{"formula": "SrMg₆Al₂", "sg": "P4/mmm, tetragonal", "case": "(001) in-plane biaxial strain of +0.75%", "xc": "PET-OMAD-S (machine-learned potential)", "strain energy per atom [meV atom⁻¹]": 0.221, "average in-plane normal stress (+ tensile, − compressive) [GPa]": 0.190}
{"formula": "Pb₃CdSnTe₅", "sg": "R3m, rhombohedral", "case": "(0001) in-plane biaxial strain of -0.8%", "xc": "PBEsol", "strain energy per atom [meV atom⁻¹]": 0.852, "average in-plane normal stress (+ tensile, − compressive) [GPa]": -0.517}
{"formula": "D019 MoCo₃", "case": "uniaxially strained by -2% along [11̄00]", "xc": "EAM (force field)", "strain energy per atom [meV atom⁻¹]": -50.29, "uniaxial tensile stress (negative in compression) [GPa]": 5.437}
{"formula": "Pt7In3", "sg": "C2/m", "case": "+0.8% uniaxial strain along [010]", "xc": "SevenNet-0 (machine-learned potential)", "strain energy per atom [meV atom⁻¹]": 0.220, "uniaxial tensile stress (negative in compression) [GPa]": 0.504}
{"formula": "ordered Ba₀.₅Sr₀.₅ZrO₃", "sg": "Imm2, orthorhombic", "case": "uniaxially strained by -2% along [100]", "xc": "r2SCAN", "strain energy per atom [meV atom⁻¹]": 4.461, "uniaxial tensile stress (negative in compression) [GPa]": -4.774}
{"formula": "CrB-type manganese monoboride", "case": "(010) in-plane biaxial strain of +0.8%", "xc": "PET-OMat-S (machine-learned potential)", "strain energy per atom [meV atom⁻¹]": 1.938, "average in-plane normal stress (+ tensile, − compressive) [GPa]": 4.390}
{"formula": "ordered Sr₀.₅Ca₀.₅PdO₃", "sg": "Amm2, orthorhombic", "case": "under uniaxial strain of -2.4% in the [010] direction, other dimensions fixed", "xc": "MACE-MPA-0 (machine-learned potential)", "strain energy per atom [meV atom⁻¹]": 5.590, "uniaxial tensile stress (negative in compression) [GPa]": -6.263}
{"formula": "SiP₂O₆F₂", "sg": "P3̄, trigonal", "case": "(0001) in-plane biaxial strain of -1.5%", "xc": "MACE-MPA-0+D3(BJ) (machine-learned potential)", "strain energy per atom [meV atom⁻¹]": 2.193, "average in-plane normal stress (+ tensile, − compressive) [GPa]": -1.939}
{"formula": "TiW2Al5", "sg": "P4/mmm", "case": "-0.5% uniaxial strain along [110]", "xc": "EAM (force field)", "strain energy per atom [meV atom⁻¹]": 0.151, "uniaxial tensile stress (negative in compression) [GPa]": -0.581}
{"formula": "ordered Hg₀.₄Zn₀.₆S₀.₄Te₀.₆", "sg": "R3m, rhombohedral", "case": "uniaxially strained by -3% along [11̄00]", "xc": "N12", "strain energy per atom [meV atom⁻¹]": 3.890, "uniaxial tensile stress (negative in compression) [GPa]": -1.516}
{"formula": "Na₆Si₂O₇ (hexasodium disilicate)", "sg": "P2/c, monoclinic", "case": "(001) in-plane biaxial strain of +2%", "xc": "PBEsol", "strain energy per atom [meV atom⁻¹]": 1.652, "average in-plane normal stress (+ tensile, − compressive) [GPa]": 1.007}
{"formula": "AuIn₂", "sg": "Pnma, orthorhombic", "case": "(010) in-plane biaxial strain of -1%", "xc": "PET-MAD-S 1.6 (machine-learned potential)", "strain energy per atom [meV atom⁻¹]": 1.033, "average in-plane normal stress (+ tensile, − compressive) [GPa]": -0.745}
{"formula": "CdHg3STe3", "sg": "Amm2", "case": "-1% biaxial strain in the (001) plane", "xc": "r2SCAN", "strain energy per atom [meV atom⁻¹]": 0.857, "average in-plane normal stress (+ tensile, − compressive) [GPa]": -0.392}
{"formula": "chalcopyrite AGS", "case": "(100) in-plane biaxial strain of +1.6%", "xc": "MACE-MPA-0+D3(BJ) (machine-learned potential)", "strain energy per atom [meV atom⁻¹]": 1.590, "average in-plane normal stress (+ tensile, − compressive) [GPa]": 0.761}
{"formula": "Cu₄AlGa₂BS₈", "sg": "C2, monoclinic", "case": "(001) in-plane biaxial strain of -0.5%", "xc": "PBEsol", "strain energy per atom [meV atom⁻¹]": 0.509, "average in-plane normal stress (+ tensile, − compressive) [GPa]": -0.884}
{"formula": "V₃Pd₂Pt", "sg": "P4/mmm, tetragonal", "case": "under uniaxial strain of +2.4% in the [110] direction, other dimensions fixed", "xc": "PET-OMat-S (machine-learned potential)", "strain energy per atom [meV atom⁻¹]": 6.710, "uniaxial tensile stress (negative in compression) [GPa]": 6.173}
{"formula": "anosovite-type tritantalum pentanitride", "case": "uniaxially strained by +1.5% along [001]", "xc": "PET-OMat-S (machine-learned potential)", "strain energy per atom [meV atom⁻¹]": 2.672, "uniaxial tensile stress (negative in compression) [GPa]": 4.225}
{"formula": "Zr₄NiPt₃Ge₄", "sg": "Pm, monoclinic", "case": "under uniaxial strain of +3% in the [010] direction, other dimensions fixed", "xc": "PET-OMAD-S (machine-learned potential)", "strain energy per atom [meV atom⁻¹]": 10.50, "uniaxial tensile stress (negative in compression) [GPa]": 6.526}
{"formula": "ordered Mg₀.₂Hg₀.₈S", "sg": "P3m1, trigonal", "case": "under uniaxial strain of -3% in the [11̄00] direction, other dimensions fixed", "xc": "r2SCAN", "strain energy per atom [meV atom⁻¹]": 5.948, "uniaxial tensile stress (negative in compression) [GPa]": -2.455}
{"formula": "La₂OsRhSi₄", "sg": "Amm2, orthorhombic", "case": "uniaxially strained by +1% along [100]", "xc": "PET-OMAD-S (machine-learned potential)", "strain energy per atom [meV atom⁻¹]": 0.923, "uniaxial tensile stress (negative in compression) [GPa]": 1.570}
{"formula": "Ti₃VC₂P₂", "sg": "P3̄m1, trigonal", "case": "under uniaxial strain of +3.6% in the [0001] direction, other dimensions fixed", "xc": "MACE-MPA-0 (machine-learned potential)", "strain energy per atom [meV atom⁻¹]": 15.62, "uniaxial tensile stress (negative in compression) [GPa]": 11.11}
{"formula": "Ca2SnO4", "sg": "Pbam", "case": "+3% biaxial strain in the (010) plane", "xc": "MS-B86bl", "strain energy per atom [meV atom⁻¹]": 12.85, "average in-plane normal stress (+ tensile, − compressive) [GPa]": 5.254}
{"formula": "Zr₄NiGaN₂", "sg": "P6̄m2, hexagonal", "case": "(0001) in-plane biaxial strain of -1.5%", "xc": "MACE-MPA-0 (machine-learned potential)", "strain energy per atom [meV atom⁻¹]": 5.041, "average in-plane normal stress (+ tensile, − compressive) [GPa]": -3.483}
{"formula": "β-dimagnesium silicide", "case": "uniaxially strained by +1.6% along [111]", "xc": "PBEsol", "strain energy per atom [meV atom⁻¹]": 1.640, "uniaxial tensile stress (negative in compression) [GPa]": 1.680}
{"formula": "MgFePd₆", "sg": "P4/mmm, tetragonal", "case": "(001) plane strained biaxially by +2%, remaining dimensions unchanged", "xc": "PET-OMat-S (machine-learned potential)", "strain energy per atom [meV atom⁻¹]": 10.34, "average in-plane normal stress (+ tensile, − compressive) [GPa]": 5.261}
{"formula": "PdAuIn", "sg": "I4mm", "case": "-2.25% uniaxial strain along [001], other dimensions held", "xc": "PET-OMAD-S (machine-learned potential)", "strain energy per atom [meV atom⁻¹]": 5.241, "uniaxial tensile stress (negative in compression) [GPa]": -4.518}
{"formula": "Nb₃MoN₄", "sg": "P6̄m2, hexagonal", "case": "(0001) in-plane biaxial strain of +1.5%", "xc": "CHGNet 0.3.0 (machine-learned potential)", "strain energy per atom [meV atom⁻¹]": 3.209, "average in-plane normal stress (+ tensile, − compressive) [GPa]": 3.208}
{"formula": "ordered Pb₂Cu₂Te₀.₅S₀.₅Se₂", "sg": "P1̄, triclinic", "case": "(100) plane strained biaxially by +2.4%, remaining dimensions unchanged", "xc": "vdW-DF3-opt2", "strain energy per atom [meV atom⁻¹]": 6.736, "average in-plane normal stress (+ tensile, − compressive) [GPa]": 2.193}
{"formula": "Sn4Si3Ge", "sg": "P3m1", "case": "+1.5% biaxial strain in the (0001) plane", "xc": "GFN1-xTB (tight binding)", "strain energy per atom [meV atom⁻¹]": 3.780, "average in-plane normal stress (+ tensile, − compressive) [GPa]": 1.066}
{"formula": "ordered CuInTe₁.₅S₀.₅", "sg": "C2, monoclinic", "case": "uniaxially strained by +2.4% along [001]", "xc": "PET-OMat-S (machine-learned potential)", "strain energy per atom [meV atom⁻¹]": 1.707, "uniaxial tensile stress (negative in compression) [GPa]": 0.831}
{"formula": "Ga4Al2As3Bi3", "sg": "P3m1", "case": "+3.6% shear strain between [11-20] and [0001]", "xc": "r2SCAN", "strain energy per atom [meV atom⁻¹]": 3.093, "shear stress [GPa]": 1.017}
{"formula": "TiSn₂S₃Se₃", "sg": "R3, rhombohedral", "case": "under uniaxial strain of +2% in the [112̄0] direction, other dimensions fixed", "xc": "r²SCAN+D3(BJ)", "strain energy per atom [meV atom⁻¹]": 3.048, "uniaxial tensile stress (negative in compression) [GPa]": 2.159}